DFT results

Ag2 O2 Pd1 in Immm, +2% biaxial strain parallel to (010)
functional: r2SCAN
energy difference ΔE with respect to the unstrained lattice: 4.194 meV per atom
mean in-plane stress (negative in compression): 2.557 GPa

Al4 As3 In1 Sb2 in I-4m2
functional: SevenNet-0 (machine-learned potential)
K0: 53 GPa

Pr2Fe2O3Se2 in I4/mmm, -3% biaxial strain in the (001) plane
functional: PBEsol
spin polarization near the Fermi level: 68.20 %
maximum atom-resolved spin moment: 2.445 μB
mean in-plane stress (negative in compression): -5.522 GPa

Mo3 Nb1 Ta2 in R-3m
functional: HSE06
heat of formation: -0.02 eV atom⁻¹

Cr2 Pd3 Pt3 in Fmmm, (001)-layered antiferromagnetic order
functional: PBEsol
crystallographic density Dx: 14.65 g/cm3
mean nearest-neighbour distance: 2.714 angstrom

trigonal selenium in P3_121, uniaxial strain ε = +4.5% along [11-20]
functional: vdW-DF2
softest optical mode frequency at q = 0 (negative if unstable): 91.93 cm⁻¹

Fe3 Nb2 Ni1 in R-3m, 120-degree spin ordering
functional: PBEsol
remark: doubtful
density of states N(E) averaged over approximately EF ± 0.2 eV: 1.581 states/eV per atom

Al1 Ga1 N2 in P-3m1
functional: PBEsol
atomic volume: 8.8 Å^3/atom

In1 K1 Se2 in I-42d
functional: MS2
remark: doubtful: it includes the strain energy of another functional's geometry
heat of formation: -0.94 eV atom⁻¹

NbSn2PtSe8 in P2/m
functional: HSE06+D3(BJ)
calculated electronic band gap: 0.00 eV

Au1 Bi1 Cs3 Rb2 Sb1 in R3m
functional: MS0
heat of formation: -0.49 eV atom⁻¹

Bi1 Ge1 Li1 Se3 in P3m1
functional: r2SCAN
heat of formation: -0.58 eV atom⁻¹

Al1 Fe2 Ga1 Ir4 in P4/mmm
functional: r²SCAN-L
atomic volume: 13.8 Å^3/atom

Ga5N4Sb in R3m, -0.5% biaxial strain in the (0001) plane
functional: r²SCAN+rVV10
density of states N(E) averaged over approximately EF ± 0.2 eV: 0.124 states/eV per atom
energy difference ΔE with respect to the unstrained lattice: 0.842 meV per atom
mean in-plane stress (negative in compression): -1.740 GPa

Sr2NiO3F in P4/nmm
functional: r2SCAN
density of states N(E) averaged over approximately EF ± 0.4 eV: 0.227 states/eV per atom
spin polarization near the Fermi level: 52.97 %
modulus of rigidity (Hill average): 56.87 GPa
isotropic Young's modulus in the Voigt–Reuss–Hill (VRH) scheme: 146.2 GPa
elastic stiffness constant C11: 199.0 GPa
elastic stiffness constant C12: 75.78 GPa

Ag1 Cu3 Te4 Ti1 in I222, -0.8% biaxial strain parallel to (001)
functional: GLLB-SC
directionally averaged hole effective mass (harmonic mean): 0.912 m_0

uranium diantimonide in P4/nmm, uniaxial strain ε = +1.5% along [100]
functional: PBEsol
net spin moment: 0.00 μ_B/atom

Sr2GeO2Te2 in C2/m
functional: B3PW91
calculated Eg (direct): 1.860 eV

moissanite-6H (silicon carbide)
functional: SCAN
absorption edge at α = 10 μm⁻¹: 5.052 eV
optical reflectance for 589 nm light: 20.48 %
index of refraction at 589 nm: 2.653
optical constant k at λ = 589 nm: 0.000
index of refraction at 193 nm: 3.969
optical constant k at λ = 193 nm: 1.232
measured: refractive index = 2.58 (6H)

PdInF6 in P-1, +2.4% uniaxial strain along [100]
functional: r2SCAN
remark: doubtful: the average over energy may be far from the value at the Fermi level itself, and can even change the other way
density of states N(E) averaged over approximately EF ± 0.2 eV: 0.582 states/eV per atom

CrOsCo4Al2 in R-3m
functional: PBEsol
net spin moment: 0.95 μ_B/atom

Al4 Au3 Ge1 La2 in P-4m2
functional: r2SCAN
calculated electronic band gap: 0.00 eV

Cu9 Ge1 Zn2 in P4/mmm
functional: PBEsol
K0: 152 GPa

F6 Sn1 Sr1 in R-3
functional: r2SCAN
remark: doubtful
directionally averaged hole effective mass (harmonic mean): 6.155 m_0